Calculated properties

According to HSE06+D3, an atomically thin sheet of ordered W₀.₅Mo₀.₅S₂ (Cm) (1 monolayer) has a cleaving energy of 0.35 J m⁻².

At the rVV10 level, an atomically thin sheet of IrSF (P3m1) (1 monolayer) shows a cleaving energy of 0.51 J m⁻².

At the rev-vdW-DF2 level, an atomically thin sheet of Hf₂TiS₆ (P-31m) (1 monolayer) shows a cleaving energy of 0.34 J m⁻².

According to rVV10, a sheet of WMoS2Te2 (P2/m) (3 layers) has a cleaving energy of 0.49 J m⁻².